Compound & Case & Functional & Remark & Result \\
\hline
P-for-Mo substitution at the (211) twin boundary in C11b MoSi$_2$ & substituting on the most compressed Mo site, one solute atom per 0.85 nm² & DFT-r2SCAN & not checked against measurements; the solute relaxes over 1 Å off that site & segregation energy from a substitutional site in bulk MoSi2 (negative if bound) -1.67 eV \\
Cl substituting for Mo at the coincidence interface of tetragonal MoSi2(110) with β-Si3N4(0001) & one solute atom per 0.53 nm², matched at 3:1 surface cells, rotated by 29.9°, Si3N4 strained by 3.1% and 2.8% & DFT-PBEsol & not checked against measurements; an idealized interface, with no sites tried inside the Si3N4 & segregation energy from a substitutional site in bulk MoSi2 (negative if bound) (most stable site) -5.11 eV \\
silicon on Mo sites in the tetragonal MoSi$_2$(110) / N-terminated TiN(111) coincidence interface & substituting on the most compressed Mo site, one antisite atom per 0.71 nm², matched at 4:9 surface cells, rotated by 0.1°, TiN strained by 0.9% and 0.6% & DFT-r2SCAN & not checked against measurements; an idealized interface, with no sites tried inside the TiN; the antisite atom relaxes over 1 Å off that site & segregation energy from a substitutional site in bulk MoSi2 (negative if bound) -3.02 eV \\
Mo substituting for Si at the coincidence interface of tetragonal MoSi2(110) with N-terminated wurtzite AlN(000-1) & one antisite atom per 0.71 nm², matched at 4:9 surface cells, rotated by 0.1°, AlN strained by -2.8% and -3.1% & RPBE & not checked against measurements; an idealized interface, with no sites tried inside the AlN & segregation energy from a substitutional site in bulk MoSi2 (negative if bound) (most stable site) -3.38 eV \\
B substituting for Si at the metastable form of the coincidence interface of tetragonal MoSi2(110) with O-terminated α-quartz SiO2(0001) & one solute atom per 1.59 nm², matched at 9:7 surface cells, rotated by 19°, SiO2 strained by 4.4% and 4% & DFT-PBEsol & not checked against measurements; an idealized interface, with no sites tried inside the SiO2; the partner has distorted; the clean interface may be only metastable; the solute relaxes over 1 Å off that site & segregation energy from a substitutional site in bulk MoSi2 (negative if bound) (most stable site) -1.17 eV \\
S_Si substitutional defect at the coincidence-site interface of tetragonal-phase MoSi$_2$(110) and Ta-terminated WC-structured TaN(0001) & one solute atom per 0.71 nm², matched at 4:9 surface cells, rotated by 0.1°, TaN strained by 2.8% and 2.5% & DFT-r2SCAN & not checked against measurements; an idealized interface, with no sites tried inside the TaN & segregation energy from a substitutional site in bulk MoSi2 (negative if bound) (most stable site) -1.09 eV \\
Mo substituting for Si at the coincidence interface of tetragonal MoSi2(110) with Ti(0001) & substituting on the most compressed Si site, one antisite atom per 0.71 nm², matched at 4:9 surface cells, rotated by 0.1°, Ti strained by 2.8% and 2.5% & DFT-r2SCAN & not checked against measurements; an idealized interface, with no sites tried inside the Ti; a lower, rearranged form isn't counted & segregation energy from a substitutional site in bulk MoSi2 (negative if bound) -2.12 eV \\
S substituting for Si at the coincidence interface of tetragonal MoSi2(110) with bcc Ta(110) & one solute atom per 1.06 nm², matched at 3:7 surface cells, rotated by 24.7°, Ta strained by 1.4% and -3.1% & DFT-r2SCAN & not checked against measurements; an idealized interface, with no sites tried inside the Ta & segregation energy from a substitutional site in bulk MoSi2 (negative if bound) (most stable site) -1.22 eV \\